First-principles data

Crystal  Symmetry  Case  Theory  Result
Y3Pd2Ga3Ge  P-62m  -  r2SCAN  density of states N(E) averaged over approximately E$_F$ ± 0.2 eV 0.319 states/eV per atom
La$_3$N$_2$S  P$\bar{3}$m1  -  SCAN+rVV10  density of states N(E) averaged over approximately E$_F$ ± 0.4 eV 0.257 states/eV per atom
TiMnSb  P4/nmm  -  r2SCAN+rVV10  density of states N(E) averaged over approximately E$_F$ ± 0.2 eV 0.459 states/eV per atom
ZnBa$_2$  I4/mcm  -  PBEsol  mean atomic volume 40 Å³ per atom
Sc2MoGa5  I4mm  neutral Mo-on-Ga antisite (10-fold site), 32-atom cell  N12  density of states N(E) averaged over approximately E$_F$ ± 0.4 eV 0.447 states/eV per atom
Rb2TeCl2Br4  I4/m  (101) surface, 18.3 Å film  SCAN+rVV10  electron affinity (EA) 3.9 eV
AgSi2P3  Cm  -  PBEsol  Hill shear modulus 41.27 GPa; E$_{Hill}$ 108.1 GPa; Poisson's ratio (Voigt–Reuss–Hill average) 0.310; polycrystalline longitudinal sound velocity 6.346 km/s; polycrystalline transverse sound velocity 3.329 km/s; elastic Debye temperature θ$_D$ 414.7 K
glaserite-type Cs$_{1.5}$Na$_{0.5}$MoO$_4$  -  point defect V$_{Cs}^{0}$ (6-fold site), 28-atom simulation cell  r2SCAN  net spin magnetisation per cell 1 μ_B; maximum local spin moment 0.226 μ_B
Ta3W2  I4/mmm  neutral Ta vacancy (8-fold site), 25-atom cell, W-rich  PET-OMat-S (machine-learned potential)  formation enthalpy 4.9 eV
PdBaS$_2$  Cmcm  -  r2SCAN  mean atomic volume 26 Å³ per atom
AuSb  R$\bar{3}$m  point defect Bi$_{Sb}$, 1 in every 14 substituted  PET-MAD-S 1.6 (machine-learned potential)  substitution energy 0.1 eV
ordered In$_{0.375}$Al$_{0.625}$P$_{0.125}$As$_{0.875}$  R3m  point defect V$_{As}^{0}$ (site 1 of 7), 48-atom supercell, referenced to the pure elements  MACE-MPA-0 (machine-learned potential)  formation enthalpy 3.5 eV